First-principles data

Ga6Se5S in Cm by SevenNet-l3i5+D3(BJ) (machine-learned potential) → incompressibility 34 GPa
NiAu2(110) surface in I4/mmm, film 6.0 angstroms in thickness by HSE06 hybrid DFT → calculated bandgap energy 0.0 eV
MgCdZn6O8 in Pm, N substituting for O (site 5 of 8), 1 in 16 by r2SCAN meta-GGA → substitutional energy 5.0 eV
SrInBi2 in P4/mmm, neutral Sr interstitial, 32-atom cell, from the pure elements by HSE06 hybrid DFT (remark: doubtful: it includes the strain energy of another functional's geometry) → energy of formation -0.8 eV
SnGe4Si in I-4m2 by PET-OMat-S (machine-learned potential) → lowest zone-centre optic mode frequency (negative when imaginary) 56.02 cm⁻¹
ScHfRhZn in F-43m, Hf_{Zn}× center, 32-atom cell, μ_i = μ_i(pure element) by DFT (PBEsol) → energy of formation 1.5 eV
La2PdAu3Ge4 in C222, Cu_{Au} center (4-fold site), substituted fraction x = 1/9 by DFT (PBEsol) → lattice parameter a 6.152 angstrom, length of lattice vector b 6.177 angstrom, length of lattice vector c 10.50 angstrom, ⟨d⟩ from the doped site to its 4 NNs 2.443 angstrom, change in cell volume per atom -1.074 %
Nb4W3Mo2 in P-3m1 by SevenNet-l3i5 (machine-learned potential) → Hill shear modulus 48.86 GPa, polycrystalline Young's modulus (Hill) 136.6 GPa, stiffness matrix element C11 298.2 GPa, stiffness matrix element C12 200.6 GPa, stiffness matrix element C13 189.4 GPa, stiffness matrix element C33 260.2 GPa